Calculated properties

CdLa3O (space group Pm-3m), +2% uniaxial strain along [110], other dimensions held
functional: PET-MAD-S 1.6 (machine-learned potential)
strain energy per atom: 3.410 meV/atom
stress along the uniaxial loading direction (positive for tension): 2.062 GPa

wurtzite boron nitride, -4.5% uniaxial strain along [11-20]
functional: rSCAN
strain energy per atom: 40.06 meV/atom
stress along the uniaxial loading direction (positive for tension): -50.08 GPa

Pt3Ag2Cu (space group P-3m1), +1% uniaxial strain along [11-20]
functional: EAM (force field)
strain energy per atom: 0.819 meV/atom
stress along the uniaxial loading direction (positive for tension): 1.770 GPa

stannite Cu2CdGeSe4 (space group I-42m), +1.6% uniaxial strain along [100]
functional: PBEsol
strain energy per atom: 0.745 meV/atom
stress along the uniaxial loading direction (positive for tension): 0.676 GPa

CdHg4SeTe4 (space group R3m), +1.5% biaxial strain in the (11-20) plane
functional: PBEsol
strain energy per atom: 3.003 meV/atom
mean biaxial stress (tension positive): 0.975 GPa

NaLi2AgI4 (space group I-42m), -4.5% uniaxial strain along [110]
functional: optB88-vdW
strain energy per atom: 2.228 meV/atom
stress along the uniaxial loading direction (positive for tension): -0.494 GPa

hafnium oxide (space group P42/nmc), +4.5% uniaxial strain along [001], other dimensions held
functional: LDA
strain energy per atom: 20.92 meV/atom
stress along the uniaxial loading direction (positive for tension): 13.13 GPa

aluminum tetraoxycarbide (space group Cmc21), +1.5% uniaxial strain along [001]
functional: CHGNet 0.3.0 (machine-learned potential)
strain energy per atom: 0.767 meV/atom
stress along the uniaxial loading direction (positive for tension): 1.304 GPa